Computed values

When a surface Ta atom (bonded to 5 N, and to C of the adsorbate; 0.6 Å below the adsorbate-free surface's top heavy atom; one of 2 alike) beside intact adsorbed benzene on clean, distorted cubic TaN(100) surface (coverage 0.65 per nm²) is calculated with RPBE ΔSCF on r2SCAN+rVV10 geometries (remark: its lab check passed, but had no case like this; the thin slab distorts; the surface is metastable, as it has a lower form; the slab is probably too thin, so it may be 0.4 eV off; its calibration, in a metal, may not carry over), the Ta 4f7/2 binding energy (referenced to the Fermi level, calibrated to one measured line) is 23.67 eV.

When a surface Ta atom (bonded to H and 10 Ta, and to C of the adsorbate; 0.1 Å above the adsorbate-free surface's top heavy atom; one of 5 alike) beside reacted AlMe3 (split into C2H5Al (on Ta), H (on Ta) and CH3 (on Ta)) on bare Ta(110) (coverage 0.81 per nm²) is calculated with PBEsol ΔSCF on r2SCAN+rVV10 geometries (remark: its lab check passed, but had no case like this; other products may be lower), the Ta 4f7/2 binding energy (referenced to the Fermi level, calibrated to one measured line) is 22.00 eV and the ΔBE(Ta 4f7/2) vs. the substrate peak is 0.44 eV.